Simulation summary

[r²SCAN] MgGa12Al6 (R-3m): Im ε_inter at ħω = 3 eV = 10, Im ε_inter at ħω = 5 eV = 2.4